Formula, System, Functional, Remark, "Adsorption energy, defined as E(adsorbate/surface) − E(surface) − E(free adsorbate) [eV]"
"InMe3 adsorbed on hydroxylated α-Al2O3(0001), with 15.3 bridging OH per nm²", "coverage 0.73 × 10¹⁴ cm⁻², molecular state", RPBE-D3//r2SCAN+rVV10, not checked against measurements, -1.07